| Formula | Symmetry | Case | Theory | Result |
|---|---|---|---|---|
| BaAu2O4 | I41/a, no. 88 | face: (1 0 1), atoms: as cut | a search for surface states (r2SCAN) | theoretical portion of the bandgap spanned by surface states 1.84 eV |
| AcGaO3 | Pm-3m, no. 221 | face: (2 1 1) | a search for surface states (r2SCAN) | theoretical portion of the bandgap spanned by surface states 0.23 eV; theoretical extent of occupied surface states into the band gap 0.15 eV; theoretical intrusion of empty surface bands into the bulk gap 0.08 eV |
| BaSi2O5 | Cmce, no. 64 | face: (0 0 1), atoms: as cut | a search for surface states (r2SCAN) | theoretical portion of the bandgap spanned by surface states 4.93 eV |
| ZnBeSi2N4 | Pc, no. 7 | face: (2 1 0) | a search for surface states (r2SCAN) | theoretical portion of the bandgap spanned by surface states 2.76 eV; theoretical extent of occupied surface states into the band gap 0.97 eV; theoretical intrusion of empty surface bands into the bulk gap 1.79 eV |